First-principles data

DD-RSH-CAM gives CdI2-type VI2 (uniaxial strain ε = +1.5% along [1-100]) a theoretical bandgap of 4.92 eV.